Simulation summary

Within HSE06 hybrid DFT, rhombohedral yttrium zirconium oxide (Y$_6$ZrO$_{12}$) (No. 148) is found to have an ε$_∞$ of 5.20, a refr. index of 2.28, a Δn of 0.064, a reflectance in the transparent region below the gap of 0.152 and an electronic dipole polarizability of 36.5 Å³ per formula unit.
monoclinic SrVO$_2$(PO$_4$) (No. 14) (at 300 kelvin) was studied in r2SCAN meta-GGA, where its phononic part of the thermal conductivity equals 2.2 W/mK, its phonon thermal conductivity of the isotopically pure crystal equals 2.2 W/mK, its κ$_{lat}$ (grain size 100 nm) equals 1.8 W/mK, its phonon thermal diffusivity equals 0.97 mm²/s, its heat capacity at constant volume (C$_v$) equals 2.23 MJ/(m³ K) and its specific-heat-weighted anharmonic phonon linewidth in percent of frequency equals 2.3.